Simulation summary

* tetragonal yttrium iridium copper phosphide Y2Ir4CuP3 (space group P-4m2, No. 115): r²SCAN mean Bader charge on yttrium atoms 1.82 e, mean Bader charge on iridium atoms -0.77 e, mean Bader charge on copper atoms 0.12 e, mean Bader charge on phosphorus atoms -0.23 e
* orthorhombic strontium palladium silicide Sr2Pd3Si5 (space group Ibam, No. 72): r²SCAN mean Bader charge on strontium atoms 1.36 e, mean Bader charge on palladium atoms -0.93 e, mean Bader charge on silicon atoms 0.01 e
* KPO3NH3 (space group P21/c): r²SCAN mean Bader charge on potassium atoms 0.89 e, mean Bader charge on phosphorus atoms 3.78 e, mean Bader charge on oxygen atoms -1.57 e, mean Bader charge on nitrogen atoms -1.49 e, mean Bader charge on hydrogen atoms 0.51 e
* ZnGa6Al2 (space group P-6m2): r²SCAN mean Bader charge on zinc atoms 0.04 e, mean Bader charge on gallium atoms -0.13 e, mean Bader charge on aluminum atoms 0.36 e
* monoclinic LaSbP2 (space group Cm, No. 8): r²SCAN mean Bader charge on lanthanum atoms 1.71 e, mean Bader charge on antimony atoms 0.48 e, mean Bader charge on phosphorus atoms -1.10 e
* V2SiO4 (space group Fd-3m): r2SCAN+U mean Bader charge on vanadium atoms 1.50 e, mean Bader charge on silicon atoms 3.30 e, mean Bader charge on oxygen atoms -1.58 e
* monoclinic MgPd3Pt6 intermetallic (space group P21/m, No. 11): r²SCAN mean Bader charge on magnesium atoms 1.64 e, mean Bader charge on palladium atoms 0.12 e, mean Bader charge on platinum atoms -0.34 e
* monoclinic barium calcium rhodium oxide Ba3CaRh2O9 (space group C2/c, No. 15): r²SCAN mean Bader charge on barium atoms 1.62 e, mean Bader charge on calcium atoms 1.55 e, mean Bader charge on rhodium atoms 1.77 e, mean Bader charge on oxygen atoms -1.10 e
* monoclinic Y5Se5S2 (space group C2/m, No. 12): r2SCAN+rVV10 mean Bader charge on yttrium atoms 1.93 e, mean Bader charge on selenium atoms -1.38 e, mean Bader charge on sulfur atoms -1.39 e
* Mg3InGa4 (space group Pmma): r²SCAN mean Bader charge on magnesium atoms 1.51 e, mean Bader charge on indium atoms -0.23 e, mean Bader charge on gallium atoms -1.07 e
* monoclinic Mg4PdBi intermetallic (space group C2/c, No. 15): r²SCAN mean Bader charge on magnesium atoms 1.40 e, mean Bader charge on palladium atoms -3.11 e, mean Bader charge on bismuth atoms -2.47 e
* monoclinic sodium cobalt oxide Na2CoO3 (space group C2/m, No. 12): r2SCAN+U mean Bader charge on sodium atoms 0.86 e, mean Bader charge on cobalt atoms 1.63 e, mean Bader charge on oxygen atoms -1.12 e